AbC CbA-derived PtSSe/SnS₂ bilayer with the upper PtSSe layer translated by 7/12 of the long diagonal, S-Pt-Se from the bottom, sites lettered from the bottom, anions in capitals, strained to a common lattice, AbC AcB is at 1/3 by r2SCAN+rVV10 (remark: not checked against measurements) -> energy relative to AbC AcB stacking 10.28 meV per unit cell, interlayer spacing between the facing atomic planes 3.043 Å, electrostatic potential step (vacuum above minus below) 568.2 mV
clean GaAs(001)-c(4×4)α, reaction Zn(C2H5)2(g) → ZnC2H5* + C2H5* (dissociative adsorption; ZnC2H5 goes to the As atom and C2H5 to the Ga atom) at the two atoms of one dimer (bare Ga and bare As), the dimer is the middle one of its block, 1.28 nm² cell by RPBE//r2SCAN+rVV10 (remark: not checked against measurements) -> adsorption energy before reaction (negative if bound) 0.38 eV, reaction energy (from the separated reactants to the product) 0.27 eV
amorphous In-Ga-Zn oxide (In:Ga:Zn = 3:2:1), O atom (bonded to 1 In and 2 Ga; 3.00 Å from the defect) at interstitial H (charge -1; as a hydroxyl; nearest metals Ga at 2.4 Å, In at 2.5 Å, In at 2.8 Å, In at 3.0 Å and In at 3.6 Å) by r2SCAN (remark: not checked against measurements; a learned potential made the glass; it may ionize in a larger cell; metals trap two of the electrons, and in HSE06 such forms are almost never as stable as charge +1; without the cell's charged background, about 0.2 eV higher per unit of positive charge; with the core hole its sign may differ) -> initial-state O 1s binding-energy shift (relative to its element's mean in the defect-free film) -0.09 eV, initial-state O 1s binding-energy shift (relative to the same atom without the defect) 0.10 eV
amorphous In-Zn oxide (In:Zn = 1:1), O atom (bonded to 2 In and 2 Zn; 3.31 Å from the defect) at an O vacancy holding one H (charge +1; as H on metal; the missing O was bonded to 1 In and 2 Zn; nearest metals Zn at 1.8 Å, In at 2.1 Å, Zn at 2.4 Å, Zn at 3.4 Å and Zn at 3.5 Å) by r2SCAN (remark: not checked against measurements; a learned potential made the glass; the structure isn't a minimum in HSE06; without the cell's charged background, about 0.2 eV higher per unit of positive charge; with the core hole its sign may differ) -> initial-state O 1s binding-energy shift (relative to its element's mean in the defect-free film) 0.17 eV, initial-state O 1s binding-energy shift (relative to the same atom without the defect) 0.07 eV
Cp ligand loss from Al(N(CH₃)₂)2(Cp)* to give Al(N(CH₃)₂)2* and adsorbed Cp on the Al/Ru-terminated (110) surface of RuAl by harmonic transition-state theory on optB88-vdW//rev-vdW-DF2 (remark: the same calculation in rev-vdW-DF2 missed its lab check on barriers) -> log10 of the backward rate constant in s⁻¹ (300 °C, per site at unit coverages) 8.0, log10 of the reaction probability per collision from the gas (300 °C) 0.0
ScAl [Pm-3m], Ge migration by the vacancy mechanism, starting from Ge on Sc's site and a vacancy of Sc, whose lowest pair has Ge moved to Al's site by r2SCAN (remark: not checked against measurements; the host rearranges differently round the pair and the lone vacancy) -> solute-vacancy binding energy (positive if they attract) 0.62 eV
CH₃C(C)CH₂(ads) → CH₂C(C)CH₂(ads) + H(ads) on Al-terminated D023-ZrAl₃(110) by rev-vdW-DF2 (remark: this method missed its lab check) -> activation barrier from the adsorbed reactant 1.10 eV
clean W(110), C atom (bonded to 3 H and N; one of 6 alike) of intact adsorbed ZrCp(NMe2)3, coverage 0.88 per nm² by RPBE ΔSCF on r2SCAN+rVV10 geometries (remark: not checked against measurements; partly dissociated, with a bond stretched by over 18%) -> core-level C 1s binding-energy shift (relative to C bonded to 3 H and N in gaseous ZrCp(NMe2)3, after adding the adsorbate-free surface's work function) -0.53 eV
amorphous In-Ga-Zn-O (In:Ga:Zn = 2:1:2), O atom (of those within 4 Å) whose 1s level changes most at an O vacancy (charge +2) by r2SCAN with half a core hole (remark: such values missed their lab check; a learned potential made the glass; some sites include a lasting rearrangement of the glass) -> onset of the O K-edge absorption (where the cross-section reaches 0.25 Mb, with 1 eV broadening, calibrated to ZnO's measured peak, mean over the 3 sites where it's bonded to 2 In and 2 Zn) 531.22 eV, onset of the O K-edge absorption (where the cross-section reaches 0.25 Mb, with 1 eV broadening, calibrated to ZnO's measured peak, mean over the 3 sites where it's bonded to 3 In and 1 Zn) 531.50 eV, onset of the O K-edge absorption (where the cross-section reaches 0.25 Mb, with 1 eV broadening, calibrated to ZnO's measured peak, mean over the 4 sites where it's bonded to 1 In, 1 Ga and 1 Zn) 531.47 eV, centroid of the O K-edge absorption (over 528 to 548 eV, with 1 eV broadening, calibrated to ZnO's measured peak, mean over 31 sites) 538.62 eV, centroid of the O K-edge absorption (over 528 to 548 eV, with 1 eV broadening, calibrated to ZnO's measured peak, lowest of 31 sites) 538.17 eV, centroid of the O K-edge absorption (over 528 to 548 eV, with 1 eV broadening, calibrated to ZnO's measured peak, highest of 31 sites) 539.30 eV
clean bixbyite In₂O₃(111), reaction InCl3(N2H4)* + N2H4(g) → InCl3(N2H4)2* at a top In atom (originally bonded to 5 O), 1.78 nm² cell by ωB97M-V//r2SCAN+rVV10 (remark: not checked against measurements; a state may be metastable) -> reaction energy of the ligand's uptake -1.54 eV
amorphous Al2O3 with 7.2 OH per nm², C atom (in a molecule with no bond to the surface; bonded to H, 2 C and Ru; C-C 1.41 to 1.42 Å, C-Ru 2.25 Å; one of 6 alike) of intact adsorbed (benzene)(1,3-cyclohexadiene)ruthenium, coverage 0.90 per nm² by HSE06 ΔSCF on r2SCAN+rVV10 geometries (remark: its lab check passed, but had no case like this; one small patch, and a learned potential made the glass; the surface is metastable, as it has a lower form) -> core-level C 1s binding energy (from the vacuum level of the adsorbate-free surface, calibrated to one measured line) 289.94 eV
the gas-phase abstraction Pt(CH3)2(CO)2 + OH → Pt(CH2)(CH3)(CO)2 + H2O by CCSD(T)//ωB97X-D3(BJ) (remark: the same calculation in ωB97M-V missed its lab check on transition metals' reaction enthalpies) -> reaction enthalpy at 298 K -87.8 kJ/mol
OH/H-terminated AlN(101̄0) (one OH per surface Al, one H per surface N), reaction O-H* + TiCl4 → O-TiCl3* + HCl (first ligand exchange), 0.93 nm² cell by rev-vdW-DF2//r2SCAN+rVV10 (remark: not checked against measurements) -> adsorption energy before reaction (negative if bound) -1.44 eV, reaction energy (from the separated reactants to the separated products, at the best site found) -0.71 eV
amorphous In-Ga oxide (In:Ga = 1:5), In atom (with a share of the trapped electrons; neighbours O at 2.11, 2.19, 2.24 and 2.30 Å; nearest metal Ga at 2.62 Å; 3.51 Å from the defect) at an O vacancy holding one H (charge -1; as H on metal; the missing O was bonded to 3 Ga; nearest metals Ga at 1.9 Å, Ga at 2.1 Å, Ga at 2.2 Å, Ga at 3.2 Å and Ga at 3.3 Å) by LAK ΔSCF on r2SCAN geometries (remark: not checked against measurements; a learned potential made the glass; metals trap two of the electrons, and in HSE06 such forms are almost never as stable as charge +1; without the cell's charged background, about 0.2 eV higher per unit of positive charge) -> core-level In 3d binding-energy shift (relative to its element's mean in the defect-free film) -0.82 eV
m-hafnium(IV) oxide, Hf-site Ti complexed with interstitial H, net spin 0 μB at charge +1 and 1 μB at charge 0, in a metastable form at charge +1 by HISS (remark: the host also self-traps holes; such values missed their lab check) -> vertical emission energy if radiative (hole capture at charge 0) 2.33 eV, vertical photoionization energy (hole release from charge +1) 4.61 eV
intermediate of the gas-phase reaction Ti(N(CH3)2)4 + Si(NH2)4 → Ti(N(CH3)2)3(NH2) + Si(NH2)3(N(CH3)2), singlet, with both the old and the new bonds; second reactant: a molecular model of an amino group; surface modeled: silicon nitride by ωB97X-D3(BJ) -> entropy at 298 K and 1 bar relative to the separated reactants -241.3 J/(mol K), Ti-N distance (additional bond between the two reactants) 2.33 Å, Ti-N Mayer bond order (additional bond between the two reactants) 0.38, total Hirshfeld charge on the first reactant's atoms -0.04 e